Simulation summary

| crystal | case | method | remark | O 1s BE (vs. E_vac of the adsorbate-free surface, one-point calibration to experiment) [eV] | XPS chemical shift of O 1s from the substrate component [eV] |
|---|---|---|---|---|---|
| α-cristobalite SiO2(101) with 4.9 single silanols per nm² | surface O atom (bonded to Si, and to Mo of the adsorbate; 0.4 Å below the adsorbate-free surface's top heavy atom) beside the adsorbed product of the step O-H* + Mo(NtBu)2(NMe2)2 → O-Mo(NtBu)2(NMe2)* + HNMe2, coverage 0.61 per nm² | PBEsol ΔSCF on r2SCAN+rVV10 geometries | its lab check passed, but had no case like this; the product may have lower forms | 536.65 | -1.29 |